## Sr4Hf3O10 (I4/mmm)
r²SCAN results
E_form: -3.54 eV per atom

## cesium sodium tin telluride (CsNaSnTe2) (I-4m2)
r²SCAN results
E_form: -0.79 eV per atom